Calculated properties

1. AlCuKF6 (Pnma, no. 62), (010) slab, outermost layer half a layer of F, subsurface half a layer of AlF2, half a layer of F and KCuF2, from the bulk band edges: r2SCAN ionization energy 7.81 eV
2. CaSn(BO3)2 (R-3), (01-12) surface, ending in half a plane of O over B, O, half a plane of O and CaSn, from the bulk band edges: HSE06 ionization energy 8.90 eV
3. BaSrCuO3 (C2/m), (100) surface, ending in BaSrO2 over Cu2O2, from the bulk band edges: HSE06 ionization energy 3.44 eV
4. IrIn2O6 (P4_2/mnm, no. 136), (101) slab, outermost layer InO, subsurface O, from the bulk band edges: HSE06 ionization energy 6.84 eV
5. Sr3Te2S (P-3m1, no. 164), (10-11) slab, outermost layer half a layer of S, subsurface Sr, from the bulk band edges: HSE06 ionization energy 5.02 eV
6. TaMg2N3 (C2/c, no. 15), (20-1) slab, outermost layer TaMg2N3, subsurface TaMg2N3, from the bulk band edges: r2SCAN ionization energy 4.78 eV
7. Hg2MgTe3 (Cc, no. 9), (010) slab, outermost layer MgHgTe2, subsurface MgHgTe2, from the bulk band edges: HSE06 ionization energy 5.64 eV
8. CdAg2SiS4 (Pmn2_1, no. 31), (010) slab, outermost layer Ag2S2, subsurface SiS, from the bulk band edges: HSE06 ionization energy 6.09 eV
9. C16H12CoN6S2 (C2/c), (100) surface, ending in half a plane of H over H, C, C, H, C, C, half a plane of H and C, from the bulk band edges: r²SCAN+rVV10 ionization energy 4.29 eV
10. NH4BePO4 (Pna2_1, no. 33), (010) slab, outermost layer H, subsurface O, H and N, from the bulk band edges: HSE06 ionization energy 7.57 eV
11. TiCuAgTe3 (C2/m, no. 12), (010) slab, outermost layer TiCuAgTe3, subsurface TiCuAgTe3, from the bulk band edges: r²SCAN+rVV10 ionization energy 5.10 eV
12. Ni2SiO4 (Fd-3m, no. 227), (100) slab, outermost layer half a layer of Ni2O4, subsurface Si, Ni2O4, Si, Ni2O4, Si, Ni2O4 and Si, from the bulk band edges: r²SCAN+U ionization energy 7.42 eV
13. C18H10CuN4O4 (P-1, no. 2), (01-1) slab, outermost layer H (out of CuCONH), subsurface CH, CH (out of C2H), C (out of C2H), N, C, CuCON (out of CuCONH) and C, from the bulk band edges: r²SCAN+rVV10 ionization energy 5.56 eV
14. PtGeSeS2 (C2/m, no. 12), (20-1) slab, outermost layer Se, subsurface Pt, from the bulk band edges: r²SCAN+rVV10 ionization energy 5.64 eV
15. hexagonal Na3P, (0001) slab, outermost layer Na, subsurface NaP, from the bulk band edges: r2SCAN ionization energy 2.74 eV
16. Ba3B2O6 (R-3c, no. 167), (01-12) slab, outermost layer O, subsurface Ba, from the bulk band edges: r2SCAN ionization energy 4.77 eV
17. ordered Hf0.25Zr0.75O2 (P-1, no. 2), (102) slab, outermost layer 4 O, subsurface 2 O, from the bulk band edges: r2SCAN ionization energy 6.22 eV
18. Ti3Ba4O10 (Fmm2, no. 42), (110) slab, outermost layer half a layer of O, subsurface half a layer of O, BaO, Ti, half a layer of O and BaO, from the bulk band edges: r2SCAN ionization energy 5.63 eV
19. Al2CoO4 spinel, (110) slab, outermost layer half a layer of Al, subsurface O, from the bulk band edges: HSE06 ionization energy 6.69 eV
20. hexagonal K2SiF6 (P6_3mc, no. 186), (11-20) slab, outermost layer 2 F, subsurface K2SiF2, from the bulk band edges: r2SCAN ionization energy 9.02 eV
21. Mg4MnTe4Se (I-4), (132) surface, ending in Mg over Mg2MnTe4Se, from the bulk band edges: HSE06 ionization energy 6.29 eV
22. C4H20MnN4O18V6 (P-1, no. 2), (01-1) slab, outermost layer H (out of O2H2), subsurface half a layer of H, COH (out of C2OH2), half a layer of H, 2 N, CH (out of C2OH2), half a layer of H, VO2, H, O2H (out of O2H2) and O, from the bulk band edges: r²SCAN+U+rVV10 ionization energy 5.63 eV
23. 2H-AgFeO2 (P63/mmc), (11-20) surface, ending in AgFeO2 over AgFeO2, from the bulk band edges: r²SCAN+U ionization energy 5.32 eV
24. VGdO3 (Pnma, no. 62), (100) slab, outermost layer 2 O, subsurface Gd, from the bulk band edges: r²SCAN+U ionization energy 4.10 eV